Ga2Ni2Sr (I4/mmm) / HSE (remark: doubtful: it relaxed to a cell whose proportions differ from the given one's by over 8%) / calculated VBM–CBM gap: 0.0 eV
VCsN2 (Fd-3m), uniaxial [110] strain of +1% / WC / calculated VBM–CBM gap: 0.6 eV